At the HSE12 level, NiBeMg5O8 (Immm) shows a mean atomic volume of 9.0 Å3/atom.

At the HSEsol level, the (110) face of Zn4AgBa5 (P4/mmm) (11.3 Å film) shows a computed electronic band gap of 0.00 eV.

At the r2SCAN+rVV10 level, a substitutional antimony impurity at the selenium site (Sb_Se) (site 2 of 4) in CrMo2S2Se4 (P3m1) (1 in 16) (remark: doubtful) shows an energy of substitution of 1.19 eV.

At the r2SCAN level, a neutral phosphorus-on-arsenic antisite (P_As) (site 4 of 6) in Ga7PAs6 (R3m) (42-atom cell) shows a computed largest spacing between adjacent energy levels near the Fermi level of 1.113 eV and a computed highest occupied to lowest unoccupied eigenvalue gap of 1.113 eV.

According to r2SCAN, Si7Ge3Sn4 (P1) has a cell parameter a of 4.084 angstrom, a lattice parameter b of 5.743 angstrom and a lattice parameter c of 14.94 angstrom.

According to HSE06, a substitutional indium impurity at the aluminum site (In_Al) in AlAu2Ca (Pnma) (1 in 8) has an energy of substitution of 0.41 eV.

According to HSE06, CdPbS2 (P1) has a computed largest spacing between adjacent energy levels near the Fermi level of 1.660 eV and a computed highest occupied to lowest unoccupied eigenvalue gap of 1.660 eV.

At the r2SCAN level, the (11-20) surface of Ti4RuAlN2 (P-6m2) (5.9 Å film) shows an electronic density of states near the Fermi level (within about 0.2 eV) of 0.595 states/eV per atom.

At the SCAN level, VSiGe (P3212) (remark: doubtful: it includes the strain energy of another functional's geometry) shows an E_mix (ref. VSi2 and VGe2, both P6222) of 32.94 meV per atom.

According to PBEsol, the (001) surface of Pd5Ni4 (Immm) (10.8 Å film) has a net magnetization of 0.53 Bohr magnetons per atom.

At the HSE06 level, the (001) face of V4MgS8 (F-43m) (4.9 Å film) (remark: doubtful: the cells may be in different spin or electronic states, so their differences needn't come from the stated change) shows a maximum site-projected spin moment of 1.611 μB.

At the r2SCAN+rVV10 level, rutile tungsten dioxide shows an electronic density of states near the Fermi level (within about 0.4 eV) of 0.277 states/eV per atom.